Computed values

## rhombohedral TiNb3CN3 (R3m)
MVS results
DOS near EF (about ±0.2 eV): 0.339 states/eV per atom